Computed values

formula  symmetry  system  theory  remark  result
Fe2CoPd  P4/mmm  -  PBEsol  -  lattice parameter a 2.702 Å; lattice constant c 6.689 Å; D_calc 9.422 g/cc; mean nearest-neighbour distance 2.486 Å; smallest interatomic separation 2.431 Å
K2GeAs2  C2/c  Se_{As}, 1 out of 12  PBE  -  net spin magnetization integrated over the cell 0.981 μ_B; largest on-site spin moment 0.074 μ_B
Sn3Ge4Si3  P1  neutral Ge vacancy (next to 2 Ge, 1 Si and 1 Sn), 30-atom cell, from the pure elements  r2SCAN  doubtful: a label or description may not fit the structure that was computed  energy of formation 2.03 eV
SrHfNi2Bi2  R3m  -  PBEsol  -  lattice parameter a 4.430 Å; lattice constant c 23.94 Å
CdFeBr4  -  free-standing 2D crystal  HSE06  -  largest on-site spin moment 3.662 μ_B
In2GaSe3  Cm  free-standing 2D crystal, 1 monolayer  LDA  doubtful: it includes the strain energy of another functional's geometry  enthalpy of formation -0.46 eV per atom
V2SbTeS (010)  P2_1/m  slab thickness = 8.3 Å  PBEsol  -  mean nearest-neighbour distance 2.405 Å; film thickness t from the outermost nuclear positions 7.448 Å; smallest interatomic separation 2.219 Å
Al2PAs  Cm  (010) surface, 9.9 Å film  HSE06+D4  -  computed band gap 1.57 eV
La2Zn17  R-3m  Hf_{La}, 1 out of 4  r²SCAN+rVV10  -  density of states within about 0.4 eV of the Fermi energy 0.228 states/eV per atom
Pt6NiPdSi8  Cm  -  revPBE  doubtful: it includes the strain energy of another functional's geometry  energy relative to the composition-weighted average of Pt3NiSi4 and Pt3PdSi4 in their Pm forms 2.620 meV/atom
IrPtGeSi  Pmc21  -  r²SCAN+SOC  doubtful: it includes the strain energy of another functional's geometry  enthalpy of formation -0.56 eV per atom
PdNi (11-20)  R-3m  slab thickness = 5.4 Å  EAM (force field)  -  surface energy 1.77 J m⁻²